Computed values

Ga₅Al₃Te₃Se₅ in P3m1, applied [112̄0]–[11̄00] shear of +3.6%
functional: PBEsol+D3(BJ)
calculated smallest direct gap: 0.378 eV

Bi₄Sb₂Se₉ in Cm
functional: r²SCAN+D3(BJ)
calculated smallest direct gap: 0.448 eV

cesium silver bismuth chloride double perovskite in Fm3̄m
functional: hybrid DFT (HSE06)
calculated smallest direct gap: 3.935 eV
hole mass (harmonic mean over directions): 0.456 m_e

NaCaYF6 in P3
functional: hybrid DFT (HSE06)
calculated smallest direct gap: 9.814 eV

Rb₂K₂AgAuAs₂ in Pm
functional: revM11
calculated smallest direct gap: 5.850 eV

SrCa₃Po₄ in Pm3̄m, under biaxial strain of +1% in the (110) plane
functional: DFT-PBEsol
calculated smallest direct gap: 1.246 eV

B1 rubidium fluoride, under uniaxial strain of -2% in the [110] direction
functional: DFT-PBEsol
calculated smallest direct gap: 5.765 eV
expt.: unstrained RbF (Fm-3m): band gap = 10.4 eV

Hf₂Ti₂SnS₁₀ in C2/m, under biaxial strain of +2.4% in the (100) plane
functional: r²SCAN+D3(BJ)
calculated smallest direct gap: 0.945 eV